ordered Mg0.8Zn0.2O (space group C2/m), (31-2) face; HSE06, as a correction to r2SCAN+rVV10; ionisation energy by HSE06 5.88 eV; electron affinity by HSE06 at the most stable face 0.16 eV
potassium gold antimonide K3Au3Sb2 (space group R-3m), (0001) face; HSE06, as a correction to r2SCAN+rVV10; ionisation energy by HSE06 3.32 eV; electron affinity by HSE06 1.92 eV
AlGeTe3 (space group P-31m), (0001) surface; HSE06, as a correction to r2SCAN+rVV10; ionisation energy by HSE06 5.51 eV; electron affinity by HSE06 at the most stable face 4.16 eV
barium praseodymium ruthenium oxide Ba2PrRuO6 (space group C2/m), (100) face; HSE06, as a correction to r2SCAN+rVV10 (remark: from the mean of two faces 1.0 eV apart; about 1.5 eV more on a face of like energy; 4f levels left out); ionisation energy by HSE06 4.88 eV; electron affinity by HSE06 2.52 eV
BaSr2MgSi2O8 (space group P-3m1), (01-11) face; HSE06, as a correction to r2SCAN (remark: about 2.3 eV more on a face of like energy); ionisation energy by HSE06 4.88 eV; electron affinity by HSE06 -1.78 eV
scandium tantalum oxide ScTa3O9 (space group C2/c), (10-1) face; HSE06, as a correction to r2SCAN+rVV10; ionisation energy by HSE06 8.59 eV; electron affinity by HSE06 at the most stable face 3.18 eV
Pb4(CO3)Cl6·H2O (space group P21/m), (012) face; HSE06, as a correction to r2SCAN+rVV10; ionisation energy by HSE06 6.93 eV; electron affinity by HSE06 2.39 eV
mercury beryllium telluride HgBeTe2 (space group I-42d), (110) face, against: CdTe; HSE06, as a correction to r2SCAN+rVV10; ionisation energy by HSE06 5.41 eV; electron affinity by HSE06 3.52 eV